Computed values

CuAu-ordered InGaP2 (P-4m2) by PBE+D3 -> theoretical band-gap energy 0.90 eV; vs measured: In0.5Ga0.5P (alloy): band gap 1.99 eV (13 K, direct)
MoSeS, sheet by GGA-PBE -> theoretical band-gap energy 1.75 eV
FeNiB2 (#31), (010) surface plane, 15.6 Å slab by DFT-LDA (remark: doubtful) -> theoretical band-gap energy 0.00 eV
ZrO2 (P42/nmc), (100) surface, 3.6 Å film by RPBE -> theoretical band-gap energy 3.54 eV; vs measured: bulk ZrO2 (tetragonal, P42/nmc): band gap 5.8 eV